Y5LaN6 in C2/m by DFT (PBEsol) => E_form -1.74 eV atom⁻¹
OsHBr₆ in C2/m by rVV10 => E_form -0.42 eV atom⁻¹
Si6CGe5 in C2 by HSE06 hybrid DFT => E_form 0.11 eV atom⁻¹
Mo2BGe in P63/mmc by DFT (PBEsol) => E_form -0.29 eV atom⁻¹
CaAg₃Ga in I4mm by HSE06 hybrid DFT (remark: doubtful: it includes the strain energy of another functional's geometry) => E_form -0.19 eV atom⁻¹
ordered Ge₀.₁Si₀.₉ in Imm2 by LAK (remark: doubtful: it includes the strain energy of another functional's geometry) => E_form 0.01 eV atom⁻¹
ordered W₀.₃₇₅Mo₀.₆₂₅ in Fmmm by r2SCAN meta-GGA => E_form 0.00 eV atom⁻¹
K₂SICl₃Br₂ in Fmm2 by MACE-MPA-0+D3(BJ) (machine-learned potential) => E_form -1.14 eV atom⁻¹
TiIn3 in I4/mmm by PET-OMAD-S (machine-learned potential) => E_form -0.11 eV atom⁻¹
BaAu₂SnTe₂Se₂ in C2 by r2SCAN meta-GGA => E_form -0.73 eV atom⁻¹
Cd₂SnSiP₄ in I4̄ by PBEsol+D3 (remark: doubtful: it includes the strain energy of another functional's geometry) => E_form -0.15 eV atom⁻¹
Sn₃Ge₃SiC in Pm by optB88-vdW (remark: doubtful: it includes the strain energy of another functional's geometry) => E_form 0.43 eV atom⁻¹
KIrS₂ in P3̄m1 by DFT-LDA => E_form -0.96 eV atom⁻¹
Sc₃InAl₂N₆ in P3m1 by DFT (PBEsol) => E_form -1.37 eV atom⁻¹
K₂BiRuO₆ in Fm3̄m by DFT (PBEsol) => E_form -1.22 eV atom⁻¹
PdPtAgAl in I4/mmm by SevenNet-0 (machine-learned potential) => E_form -0.67 eV atom⁻¹
Ca4SbTe2Cl in I4/mmm by BLYP (remark: doubtful: it includes the strain energy of another functional's geometry) => E_form -1.68 eV atom⁻¹
Li₂AgBiF₆ in R3 by r2SCAN meta-GGA => E_form -2.52 eV atom⁻¹
KBaBO₃ in C2/m by HSE06 hybrid DFT (remark: doubtful: it includes the strain energy of another functional's geometry) => E_form -2.54 eV atom⁻¹
NaSr₂AgCl₆ in R3 by TPSS (remark: doubtful: it includes the strain energy of another functional's geometry) => E_form -1.95 eV atom⁻¹
In₂PbI₆ in R3 by PET-OMat-S (machine-learned potential) => E_form -0.66 eV atom⁻¹
HfZrPt₄Ni₂ in I4/mmm by DFT (PBEsol) => E_form -0.91 eV atom⁻¹
SrCaY₄Ag₄Au₂ in Imm2 by optB88-vdW => E_form -0.56 eV atom⁻¹
ScIn2AuO6 in P-1 by SOGGA11 (remark: doubtful: it includes the strain energy of another functional's geometry) => E_form -1.25 eV atom⁻¹
ordered Zn₀.₅Cd₀.₅Se in P4̄m2 by r2SCAN meta-GGA => E_form -0.79 eV atom⁻¹
YRu₂B₂ in I4/mmm by MS1 => E_form -0.44 eV atom⁻¹
In4AlPAs4 in Imm2 by PET-OMat-S (machine-learned potential) => E_form -0.28 eV atom⁻¹
ordered Mg₁.₅Zn₀.₅Si in Pn3̄m by HSE06 hybrid DFT => E_form -0.09 eV atom⁻¹
CaB2SiO6 in R-3 by r2SCAN meta-GGA => E_form -2.93 eV atom⁻¹
Pb2ZnSSe2 in Imm2 by r2SCAN meta-GGA => E_form -0.58 eV atom⁻¹
ordered PbS₀.₄Se₀.₆ in R3m by DFT (PBEsol) => E_form -0.33 eV atom⁻¹
Mg₃ZnSn₂O₈ in P3̄m1 by HSE06 hybrid DFT (remark: doubtful: it includes the strain energy of another functional's geometry) => E_form -1.95 eV atom⁻¹